First-principles data

When tetragonal (P42/nmc) Hf0.75Zr0.25O2 with Y on 12.5% of the cation sites and compensating vacancies on 3.12% of the O sites (stress-free, one quasi-random Hf21Zr7Y4O62 cell) is calculated with r2SCAN+rVV10, the mean Born effective charge of Y is 3.97 e, the mean Born effective charge of Hf is 5.23 e, the mean Born effective charge of Zr is 5.33 e and the mean Born effective charge of O is -2.63 e.